Formula & Symmetry & Theory & Formation energy per atom [eV atom⁻¹] \\
\hline
monoclinic ordered Sn$_{0.5}$Ge$_{0.5}$Se$_{0.125}$S$_{0.125}$Te$_{0.75}$ & Cm & r2SCAN+rVV10 & -0.19 \\